Calculated properties

Task: estimate the GFN1-xTB (tight binding) result for Al3PAs2 (P3m1) (on the lattice of Ga3PAs2).
Answer: B_0 42 GPa

Task: estimate the PET-OMat-S (machine-learned potential) result for cubic CoHfSi (F4̄3m, #216).
Answer: B_0 144 GPa